Simulation summary

At the r2SCAN molecular dynamics level, one impact of a neutral 25 eV Ar atom on pristine (100) facet of TiN (θ = 0°, impact parameters 1.08 Å to the topmost N and 1.12 Å to Ti 0.2 Å below the top, T = 0 K, depth z positive into the slab from the highest host atom, z < 0 above it) (remark: one trajectory, not a mean) shows a projectile KE after 38.5 fs of 1.77 eV, a projectile KE after 65.5 fs of 1.43 eV, a projectile KE after 88 fs of 2.22 eV, a projectile KE after 107.6 fs of 2.62 eV, a projectile KE after 140.7 fs of 3.04 eV and a projectile KE after 158.7 fs of 3.09 eV.